crystal	space group	case	functional	result
silicon	-	substitutional Te impurity next to a substitutional Sb impurity	r²SCAN	lowest energy found relative to the nearest-neighbour configuration for defects 3.85 Å apart in charge state +3 -0.35 eV; lowest energy found relative to the nearest-neighbour configuration for defects 4.52 Å apart in charge state +3 -0.47 eV; lowest energy found relative to the nearest-neighbour configuration for defects 5.45 Å apart in charge state +3 -0.53 eV
Sc$_{5}$Rh$_{4}$Si$_{10}$	P4/mbm	(221) facet, top layer half a plane of Si, then Sc and, on the other side, top layer half a plane of Si, then ScSi$_{4}$	r²SCAN	average surface energy 1.54 J m⁻²; isotropic part of the mean tensile surface stress 1.1 N/m
Sc$_{5}$Sn$_{3}$Si	P6$_{3}$/mcm	(10$\bar{1}$1) facet, top layer Sn, then Sc	r²SCAN	work function φ 3.68 eV
CaBiO(PO$_{4}$)	P$\bar{1}$	(001) facet, top layer O, then Bi, from the bulk band edges	HSE06	CBM depth below vacuum 1.58 eV